Computed values

| formula | space group | functional | volume per atom [Å3/atom] |
|---|---|---|---|
| CsRbPtCl4Br2 | I-4m2 | PET-OMat-S (machine-learned potential) | 33.0 |
| ordered GeS0.25Se1.5Te0.25 | P3m1 | HSE06+D3(BJ) | 21.6 |